tungsten disilicide (space group I4/mmm), suspended (110)-oriented film, 1.14 nm in thickness,, 5 layers of atoms, upper face decorated with ordered hydrogen adatoms at an areal density of 5.6 nm⁻² by DFT (r2SCAN) (remark: not checked against measurements) → adsorption energy per H atom (against ½ H2, negative if bound, without zero-point energy) -0.53 eV